## amorphous SiO2 with 4.1 OH per nm², MoCl5 adsorbed on a full inhibitor layer of HCOOH (bound by HCOOH + OH* → CHO2* + H2O; 4.1 per nm²), less one molecule per cell,, 1.45 nm² cell
transition-state theory on r2SCAN+rVV10 results
remark: not checked against measurements; one patch of a glass that a learned potential made; the slab has a lower form; with estimated vibrations
Arrhenius Ea for molecular desorption at 400 °C: 0.97 eV
log10 of the desorption prefactor of the molecularly adsorbed species in s⁻¹ at 400 °C: 18.1
log10 of the molecular desorption rate constant in s⁻¹ at 250 °C: 8.7
log10 of the molecular desorption rate constant in s⁻¹ at 400 °C: 10.8
log10 of the molecular desorption rate constant in s⁻¹ at 550 °C: 12.1